DFT results

## [SnF4]²⁻ anion in water, SS-4 geometry, singlet spin state
ωB97M-V/SMD//B3LYP-D4 with no outer waters results
WBI_min(Sn–F): 0.33
highest Wiberg bond index (WBI) between Sn and F: 0.44

## [SnF5(OH)]²⁻ anion in water, octahedral structure, 2S + 1 = 1
ωB97M-V/SMD//B3LYP-D4 with no outer waters results
WBI_min(Sn–F): 0.44
highest Wiberg bond index (WBI) between Sn and F: 0.46
Sn–OH Wiberg bond index: 0.58